r2SCAN+DMFT at 600 K with a fixed double counting, paramagnetic, with an assumed rate for phonons gives monoclinic Cr$_{3}$Se$_{4}$ [C2/m, #12] a ρ(T = 600 K) calculated within DMFT of 468 micro-ohm cm and a DMFT Seebeck coefficient at 600 K of -6.2 μV K⁻¹.
r2SCAN+DMFT at 600 K with a fixed double counting, paramagnetic, with an assumed rate for phonons gives MnGa$_{2}$ [P4/mmm, #123] a ρ(T = 600 K) calculated within DMFT of 137 micro-ohm cm.